Calculated properties

HgZnSe$_2$ (P3m1, no. 156) | LDA | minimum optical phonon frequency ω$_{min}$ at the Γ point (imaginary modes negative) 30.98 cm^-1
omega-phase Ti, at 12 GPa | GFN1-xTB (tight binding) (remark: without LO-TO splitting) | highest phonon wavenumber at q = 0 (without LO–TO splitting) 315 cm^-1